Computed values

Task: estimate the r2SCAN on r2SCAN+rVV10 geometries result for an unsupported (011) nanosheet comprising 8 cationic layers of orthorhombic Pca21-Hf$_{0.5}$Zr$_{0.5}$O$_{2}$ (polar c axis, layer-by-layer Hf/Zr ordering, 3 adsorbed NH$_{3}$ per face per 37 Å² surface unit cell) (remark: not checked against measurements; includes the effect of the field from its faces' net charge).
Answer: surface excess energy per unit area relative to the parent crystal and gaseous NH$_{3}$ at 0 K, averaged over both sides 0.526 J/m2 and relative energy (references: bulk monoclinic P21/c and free NH$_{3}$, 0 K) 208.6 meV per cation

Task: estimate the one-shot HSE06 on r2SCAN+rVV10 orbitals and geometries result for an unsupported (111) nanosheet comprising 5 cationic layers of orthorhombic Pca21-ZrO$_{2}$ (c as polar axis, peroxo groups on both surfaces from 4 additional O per 46 Å² on each) (remark: not checked against measurements; includes the effect of the field from its faces' net charge).
Answer: surface excess energy per unit area relative to the parent crystal and gaseous O$_{2}$ at 0 K, averaged over both sides 2.161 J/m2, relative energy (references: bulk monoclinic P21/c and free O$_{2}$, 0 K) 679.5 meV per cation and oxygen adsorption energy E$_{ads}$ per adatom in the peroxo configuration, with respect to the clean film and O$_{2}$ (exothermic if negative) 0.654 eV

Task: estimate the r2SCAN+rVV10 result for an unsupported (001) nanosheet comprising 8 cationic layers of orthorhombic Pca21-HfO$_{2}$ (polar direction [001], H$_{2}$O taken up on top and bottom (2 each per 26 Å² cell), faces identified by the polarization of the freshly cut slab) (remark: not checked against measurements; the film left that phase as it relaxed, and what it became depends on the search).
Answer: surface excess energy per unit area relative to the parent crystal and gaseous H$_{2}$O at 0 K, averaged over both sides -0.113 J/m2 and relative energy (references: bulk monoclinic P21/c and free H$_{2}$O, 0 K) 21.7 meV per cation